α-cristobalite SiO2(101) with 4.9 single silanols per nm², reaction O-H* + Hf(NEtMe)4 → O-Hf(NEtMe)3* + HNEtMe (first ligand exchange), 1.63 nm² cell by rev-vdW-DF2//r2SCAN+rVV10 (remark: r2SCAN+rVV10 missed its lab check on barriers; a barrierless path may exist; a lower path may exist) -> activation barrier from the adsorbed state 0.02 eV, ΔE_TS with reactants at infinite separation as reference -1.11 eV